First-principles data

amorphous multicomponent oxide with In, Ga and Zn cations in a mole ratio of 4:1:1, O atom (bonded to 2 In and 1 Ga; 3.80 Å from the defect) at interstitial H (charge +1; as a hydroxyl; nearest metals Ga at 2.4 Å, In at 2.7 Å, In at 2.7 Å, Ga at 2.9 Å and Ga at 3.1 Å); LAK on r²SCAN geometries (remark: such values missed their lab check; a learned potential made the glass); quadrupole coupling C_Q of ¹⁷O 4.65 MHz
methylated amorphous SiO2 with 2.8 × 10¹⁴ Si-CH3/cm² and 1.4 × 10¹⁴ OH/cm² (SiOCH model), reaction O-[C3H9Si]* + TaCl5 → O-TaCl4* + [C3H9Si]Cl at a full inhibitor layer of (dimethylamino)trimethylsilane (bound by SiMe3(NMe2) + H* → SiC3H9* + C2H7N; 0.7 per nm²), 1.45 nm² supercell, gas pressure 10 Pa; transition-state theory on optB88-vdW//r²SCAN+rVV10 (remark: not checked against measurements; one patch of a glass that a learned potential made; the slab may have a lower form; with estimated vibrations); log10 of the net rate per site in s⁻¹, ignoring competing reactions (250 °C) -10.8; log10 of the net rate per site in s⁻¹, ignoring competing reactions (400 °C) -8.6; log10 of the net rate per site in s⁻¹, ignoring competing reactions (550 °C) -7.1